Simulation summary

La3CoGa3Sn2 (P-62m), (10-10) surface, 12.8 Å film | GAM | work function Φ: 2.92 eV
Cd2Zn3S3Se2 (R3m) | PET-MAD-S 1.6 (machine-learned potential) | modulus of rigidity (Hill average): 23.13 GPa | E_VRH: 61.61 GPa | C11: 94.57 GPa | C12: 42.52 GPa | C13: 39.78 GPa | C33: 117.9 GPa
Ni2ZnAl2 (P-3m1), (0001) surface, 4.9 Å film | DFT-PBEsol | surface formation energy: 1.75 J/m^2
Ta2MoRh9 (P4/mmm), neutral Rh vacancy (site 2 of 4), cell size N_atoms = 48 | r²SCAN+SOC | density of states within about 0.4 eV of the Fermi energy: 0.614 states/eV per atom
L12 Pt3In, Pt-site Ni, substitution level 1/24 | DFT-HSE06 | density of states within about 0.4 eV of the Fermi energy: 0.581 states/eV per atom
Ba2LuInSe5 (P21), neutral In-on-Lu antisite, 36-atom cell, from the pure elements | DFT-r2SCAN | formation energy E_f: 3.81 eV
MgScPd4Ga2 (P4/mmm) | HSE12 | density of states within about 0.4 eV of the Fermi energy: 0.331 states/eV per atom
V4N3, (100)-oriented film, around 8 Å in thickness | PBEsol+DMFT | largest persistent d-electron local moment in the paramagnet: 0.329 Bohr magnetons | maximum instantaneous local moment of a d shell: 1.820 Bohr magnetons | ratio of the quasiparticle effective mass to the band mass: 1.373
Y2MnNi4P3 (P-4m2), Fe substituting for Mn, 1 in 4 | DFT-r2SCAN | ΔE_sub: 0.16 eV
Hf3SnO8 (P2), Hf-site In (site 1 of 3), substitution level 1/6 | DFT-r2SCAN | total spin moment m_s of the cell: 1 Bohr magnetons | largest on-site spin moment: 0.142 Bohr magnetons
orthorhombic Ba2In2O5, In-site Ge (6-fold site), substitution level 1/8 | DFT-r2SCAN | a-axis lattice constant: 16.84 Å | unit cell dimension b: 6.008 Å | c-axis lattice parameter: 5.911 Å | ⟨d_NN⟩ (dopant site, 6-fold coordination): 1.985 Å | ΔV_atom/V_atom: -2.519 %
MoCr8(101) surface (I4/mmm), 10.8-Å-thick slab | DFT-r2SCAN | average nearest-neighbor distance ⟨d_NN⟩: 2.334 Å | z_max − z_min of the slab's atomic positions: 9.640 Å | separation of the closest pair of atoms: 2.183 Å
Ba2PdAu3Zn4 (P-4m2), neutral Au-on-Zn antisite (site 3 of 3), cell size N_atoms = 30 | DFT-HSE06 | density of states within about 0.4 eV of the Fermi energy: 0.375 states/eV per atom
Hf3Zr2Se6Te4 (P3m1), neutral Se-on-Te antisite (site 1 of 4), cell size N_atoms = 45 | optB88-vdW | density of states within about 0.4 eV of the Fermi energy: 0.224 states/eV per atom
HfIrCu4 (F-43m), Ir-site Pd, substitution level 1/4 | DFT (LDA) | ΔE_sub: -0.42 eV
MgLaNi2Ga2(11-20) surface (P-3m1), 4.2-Å-thick slab | PET-OMat-S (machine-learned potential) | surface formation energy: 1.01 J/m^2
MnAu2Ag (I-4m2) | DFT-r2SCAN | magnetic moment per atom: 1.11 μ_B/atom
Ga8Sb7P (P3m1) | DFT-HSE06 | theoretical energy band gap: 0.45 eV
Ti2TaZn6(10-10) surface (P6/mmm), 6.3-Å-thick slab | HSEsol | work function Φ: 4.77 eV
AgInSeTe(010) surface (Cc), 13.3-Å-thick slab | LAK (remark: doubtful: it includes the strain energy of another functional's geometry) | surface formation energy: 0.32 J/m^2
Ba4SrAu2O8 (I4/mmm), neutral Sr interstitial, cell size N_atoms = 30 | r²SCAN0 | theoretical E_LUMO − E_HOMO: 1.925 eV | total spin moment m_s of the cell: 2 Bohr magnetons | largest on-site spin moment: 0.494 Bohr magnetons
CdZn4Se4Te (R3m) | DFT-r2SCAN | E_form: -0.73 eV/atom
Ni7Au2 (P-31m), neutral Au vacancy, cell size N_atoms = 27 | DFT-r2SCAN | density of states within about 0.4 eV of the Fermi energy: 1.017 states/eV per atom | DOS spin polarization near E_F: -68.84 % | largest on-site spin moment: 0.927 Bohr magnetons
Y4HfRh5 (P4/mmm), (110) surface, 4.7 Å film | DFT-PBEsol | work function Φ: 3.45 eV